We ran r²SCAN on NaHgI3 (C2/m) and found that its Na–neighbour distance averaged over the 6 closest atoms is 3.213 angstrom.
When Na2ZrSe3 (C2/m) is calculated with r²SCAN, the Na–neighbour distance averaged over the 6 closest atoms is 2.982 angstrom.